When the point defect $\mathrm{N_{O}}$ in hexagonal lanthanum(III) oxide (1a site, nearest neighbours 6 La + 6 O, d$_{avg}$ = 2.94 Å) is calculated with HSE06 hybrid DFT (remark: not checked against measurements), the zero phonon line (electron capture at charge 0) is 2.97 eV, the relaxation energy (electron capture at charge 0) is 1.00 eV, the mean phonon energy (electron capture at charge 0) is 44 meV, the lower bound on the Huang Rhys factor (electron capture at charge 0) is 23.0, the classical barrier to nonradiative capture (electron capture at charge 0) is 0.97 eV and the emission peak if radiative (electron capture at charge 0) is 1.97 eV. We ran r2SCAN meta-GGA on the point defect $\mathrm{Rh_{Ga}}$ in InGaZnO$_{4}$ (indium gallium zinc oxide) (space group #10) (cation-ordered structure, total magnetic moment 2 μB for q = 0 and 1 μB for q = -1) (remark: one charge would lose its carrier to a band; from an extrapolated curve; such barriers missed their lab check, and real ones can be far lower) and found that its Marcus capture barrier (electron capture at charge 0) is 0.41 eV, its classical capture barrier from the configuration-coordinate curves (hole capture at charge -1) is 0.53 eV and its Marcus capture barrier (hole capture at charge -1) is 0.46 eV. We ran r2SCAN+rVV10 on a free-standing (111) film of 5 cation layers cut from polar orthorhombic (Pca21) HfO2 (polar axis c, with 1 × (OH⁻ added on the positive face and H⁺ added on the negative face) per 45 Å² cell) (remark: not checked against measurements) and found that its surface stress along the cell's 7.11 Å edge (positive if tensile) is 5.52 N/m, its surface stress perpendicular to the cell's 7.11 Å edge (positive if tensile) is 2.99 N/m and its magnitude of the shear surface stress along the cell's 7.11 Å edge is 0.07 N/m. We ran r2SCAN+rVV10 on a single Mo adatom at a close-packed step, with W in every second site of its edge, of Mo(110) (remark: the slab's magnetism may be an artefact; the added element's arrangement is assumed) and found that its distance to the nearest Mo atom (at the step's foot) is 2.39 Å, its Bader charge (at the step's foot) is -0.12 e and its magnitude of its Hirshfeld spin moment (at the step's foot) is 0.01 μB.